DFT results

At the transition-state theory on optB88-vdW//r²SCAN+rVV10 level, the reaction Hf(NMe2)4 → HfC8H24N4(H)* (in which the surface's O-H bond parts, with what it took from the surface in brackets; Hf(NMe2)4 = tetrakis(dimethylamido)hafnium) at a full inhibitor layer of (dimethylamino)dimethyl(3,3,3-trifluoropropyl)silane (bound by SiMe2(C2H4CF3)(NMe2) + H* → SiC5H10F3* + C2H7N; 1.7 per nm²) on amorphous HfO$_2$ with 6.7×10¹⁴ OH/cm² (10 Pa gas pressure, 1.19 nm² cell) (remark: not checked against measurements; a product has no bond to the surface, and might desorb; one patch of a glass that a learned potential made; the product can fall back, so it assumes a further step that takes 1 s; with estimated vibrations) shows a log10 of the net rate per site in s⁻¹, ignoring competing reactions (150 °C) of -16.3, a log10 of the net rate per site in s⁻¹, ignoring competing reactions (250 °C) of -17.2 and a log10 of the net rate per site in s⁻¹, ignoring competing reactions (350 °C) of -17.7.
At the transition-state theory on r²SCAN+rVV10 level, the reaction [C6H6N]* + HfCp2Me2 → Me* + [C6H6N]Hf(C5H5)2Me* (HfCp2Me2 = bis(cyclopentadienyl)dimethylhafnium) at a full inhibitor layer of aniline (bound by aniline → C6H6N* + ½ H2; 1.9 per nm²) on bare ruthenium(0001) (10 Pa gas pressure, 1.57 nm² cell) (remark: not checked against measurements; from a constrained structure, not a true saddle; the product can fall back, so it assumes a further step that takes 1 s; with estimated vibrations) shows a log10 of the net rate per site in s⁻¹, ignoring competing reactions (150 °C) of 4.0, a log10 of the net rate per site in s⁻¹, ignoring competing reactions (250 °C) of 1.0 and a log10 of the net rate per site in s⁻¹, ignoring competing reactions (350 °C) of -1.5.
According to transition-state theory on rev-vdW-DF2//r²SCAN+rVV10, the reaction [C4H9S]* + WOCl4 → Cl* + [C4H9S]WOCl3 at a full inhibitor layer of butanethiol (bound by BuSH → C4H9S* + ½ H2; 5.6 per nm²) on bare TiN(100) (1.78 nm² cell, gas at 10 Pa) (remark: not checked against measurements; from a constrained structure, not a true saddle; other bonds change too; the adsorbed precursor is ionized, so this holds only at about one per cell; the reference layer relaxed to a lower form; the top may be a constrained point on the way into the layer; with estimated vibrations) has a log10 of the net rate per site in s⁻¹, ignoring competing reactions (250 °C) of -16.6, a log10 of the net rate per site in s⁻¹, ignoring competing reactions (400 °C) of -13.3 and a log10 of the net rate per site in s⁻¹, ignoring competing reactions (550 °C) of -11.2.
According to transition-state theory on optB88-vdW//r²SCAN+rVV10, the reaction O-H* + GaMe3 → O-GaMe2* + CH4 (GaMe3 = trimethylgallium) at a full inhibitor layer of (dimethylamino)trimethylsilane (bound by SiMe3(NMe2) + H* → SiC3H9* + C2H7N; 2.8 per nm²), less one molecule per cell, on amorphous SiO2 with 4.1 OH per nm² (1.45 nm² cell, gas at 10 Pa) (remark: not checked against measurements; one patch of a glass that a learned potential made; the slab has a lower form; with estimated vibrations) has a log10 of the net rate per site in s⁻¹, ignoring competing reactions (150 °C) of -4.0, a log10 of the net rate per site in s⁻¹, ignoring competing reactions (250 °C) of -3.7 and a log10 of the net rate per site in s⁻¹, ignoring competing reactions (350 °C) of -3.4.